First-principles data

crystal; space group; case; functional; remark; dNN(La–C) at q = +2 [angstrom]; off-center distance of the La dopant, charge state +2 [angstrom]
3C-silicon carbide; F-43m; substitutional La on the Si site; DD-RSH-CAM; this charge state isn't settled; 2.30; 0.22